Q: What does r²SCAN give for Ge on Hf's site in HfZrO4 [Pc] (polar orthorhombic phase, Hf and Zr in alternate (001) planes, charge -2, atom: O with 2 Zr at 2.06 to 2.18 Å, 1 Hf at 2.07 Å and 1 Ge at 2.66 Å, 2.7 Å from the defect)?
A: The ground-state partial charge on oxygen from Bader analysis is -1.31 e and the shift in the QTAIM atomic charge of O from its value in the defect-free crystal is 0.04 e.